Calculated properties

* BIr<sub>2</sub>LaZn<sub>2</sub> [P4/mmm, tetragonal]: HSE12s volume per atom 16.5 Å³/atom